Te2MoO9 (P-3m1) was studied in PET-OMat-S (machine-learned potential), where its elastic modulus C44 equals 191.2 GPa and its maximum zone-centre phonon frequency ω_max of the modelled cell equals 930.4 cm-1.